Simulation summary

| Formula | Case | Theory | Remark | Result |
|---|---|---|---|---|
| otherwise H-covered Ge(110) | reaction SiH2Cl* + H* → SiH2* + HCl(g) (elimination from an adsorbed fragment; the group's Cl leaves with the other site's H) at two bonded surface atoms (Ge-SiH2Cl and Ge-H), 1.36 nm² cell | RPBE//r²SCAN+rVV10 | not checked against measurements | activation energy 1.95 eV |
| otherwise H-covered Si(001)-2×1 with rebonded SB steps | reaction AsH2C(CH3)3(g) → AsHC(CH3)3* + H* (dissociative adsorption) at the two atoms of the upper terrace's last dimer (bare Si and bare Si), 4.73 nm² cell | RPBE//r²SCAN+rVV10 | r2SCAN+rVV10 missed its lab check on barriers | activation energy with respect to the adsorbed reactant 0.37 eV; ΔE<sub>TS</sub> with reactants at infinite separation as reference -0.02 eV; ΔE‡_rev 1.63 eV |
| a-SiO<sub>2</sub> (4.1 OH/nm²) | reaction O-H* + SiMe2Cl2 → O-SiMe2Cl* + HCl (SiMe2Cl2 = dichlorodimethylsilane), 1.45 nm² cell | r²SCAN+rVV10 | this method missed its lab check on barriers; one patch of a glass that a learned potential made; the adsorbed and transition states count from slightly different forms of the surface; the reference surface relaxed to a lower form; the slab has a lower form | energy barrier with respect to the adsorbed state 0.99 eV |
| a-Si<sub>3</sub>N<sub>4</sub> with coverages of 4.3 nm⁻² for F and 4.3 nm⁻² for NH | etch step (*N)SiF3 + FNO(g) → *N(NO) + SiF4(g) (FNO breaking the last Si-N back bond; once the site has reacted with 2 HF), at the Si that starts bonded to F at 1.57, F at 1.58, F at 1.58 and N at 1.67 Å, whose 1.67 Å bond breaks, 1.16 nm² cell | r²SCAN+rVV10 | this method missed its lab check on barriers; a lower path may exist; its edge-sharing tetrahedra may be unusually reactive; one patch of a glass that a learned potential made; one site of one small amorphous model; the surface is metastable, as it has a lower form | reaction barrier measured from the adsorbed initial state 0.42 eV; saddle-point energy relative to the separated-reactant asymptote -0.06 eV; reverse barrier height measured from the adsorbed product state 1.18 eV; overall reaction barrier, taken as the greatest climb from any state to a later one on the energy profile including desorption 0.45 eV |
| otherwise hydrogen-terminated Si(001) 2x1 surface | reaction Br* + H* → HBr(g) (recombinative desorption) at neighbouring atoms of two dimers in one row (Ge-Br and Ge-H), 2.36 nm² cell | RPBE//r²SCAN+rVV10 | r2SCAN+rVV10 missed its lab check on barriers; no saddle was found | activation energy 2.07 eV |
| 4H-SiC(0001), with one OH on each top Si atom | etch step (*C)3Si(OH) + HCl(g) → (*C)2SiCl(OH) + *CH (HCl breaking the Si-C back bond), 0.98 nm² cell | HSE06-D3(BJ)//r²SCAN+rVV10 | r2SCAN+rVV10 missed its lab check on barriers; on the hexagonally stacked one of this polytype's two terraces | reaction barrier measured from the adsorbed initial state 3.90 eV; saddle-point energy relative to the separated-reactant asymptote 3.57 eV; backward activation energy E<sub>a</sub>,b 0.82 eV |